At the r2SCAN+U+rVV10 level, CrVO2Cl2 in Pmm2, #25 shows a μ0M of 0.36 T.
At the r2SCAN meta-GGA level, Sc4Ag3In in R-3m shows an unscreened Drude plasma frequency ħω_p of 4.45 eV, a lowest principal unscreened plasma frequency of 4.32 eV, a solar absorptance of an opaque sample of 48 %, a visible transmittance T_vis at a film thickness of 10 nm of 36 % and an average interband ε₂ between 800 and 2500 nm of 12.